Calculated properties

When AlIn3Ga4As6Sb2 (Pm) is calculated with MGGAC, the harmonic mean of the directional hole effective masses is 0.203 m_e.

We ran MACE-MPA-0 (machine-learned potential) on Pb2TiRuO6 (P4/mmm) and found that its E_form is -1.76 eV atom⁻¹.

When FeMnAl2 (P4/mmm) is calculated with r²SCAN (remark: doubtful: it relaxed to a cell whose proportions differ from the given one's by over 8%), the lowest zone-centre optic mode frequency (negative when imaginary) is 183.0 cm^-1.

When Ge3Si5 (Fmm2) is calculated with HSE06, the theoretical lowest direct bandgap is 1.228 eV.

When cadmium(II) oxide (P6_3mc) (under 8 GPa) is calculated with PBEsol, the relative volume change is -6.620 %.

When Zr4RuGa (P4/mcc) is calculated with PBEsol, the electronic DOS in a window of about ±0.4 eV centered on the Fermi energy is 1.177 states/eV per atom.

When Ti2MnPt2CoAl2 (C2) is calculated with HSE06 (remark: not the ground state; doubtful: it includes the strain energy of another functional's geometry), the E_form is -0.81 eV atom⁻¹.

We ran r²SCAN on LaIrH6 (R-3m) (at the lattice parameters of LaCrH6) and found that its B0 is 69 GPa.

We ran PBEsol on chrome carbide (Cmcm) ((001) in-plane biaxial strain of +2%) and found that its theoretical bandgap energy is 0.00 eV. Experimentally, unstrained Cr3C2 (Pnma) has a band gap of 0 eV (metallic, no gap).

When KNbO3 (Pm-3m) (+1% uniaxial strain along [001]) is calculated with DD-PBE0, the theoretical lowest direct bandgap is 3.400 eV and the median photon energy hν for optical transitions is 6.394 eV.

We ran PBEsol on LiSnNO (Pmmn) (remark: doubtful) and found that its harmonic mean of the directional hole effective masses is 0.790 m_e.

When HfZr2N2 (Immm) is calculated with PBEsol, the volume is 14.1 Å3/atom.